DFT (PBEsol) run on lone P ad-atom on Hf(0001) finished: nearest-neighbor Hf distance at the lowest-energy site = 2.52 angstrom, h_ad at the global-minimum site (zero at the clean surface's outermost atom) = 1.71 angstrom, unsigned Hirshfeld spin moment of the adatom in its ground-state adsorption site = 0.00 μ_B, energy in the hcp hollow less that in the fcc hollow = 0.043 eV